Simulation summary

tetragonal rutile SnO2, Sn-site Cd, charge -1, spin 1/2, about C2h symmetry, nucleus: Sn with 6 O at 2.04 to 2.07 Å, 2.04 Å from the atom with the most spin, mean of 2 alike by HSE06 (remark: the isotropic part lacks core polarization) => A(¹¹⁹Sn) principal value (smallest in magnitude) 144 MHz, ¹¹⁹Sn hyperfine A-tensor eigenvalue with the second-largest absolute value 151 MHz, largest-magnitude principal value of the ¹¹⁹Sn hyperfine tensor 152 MHz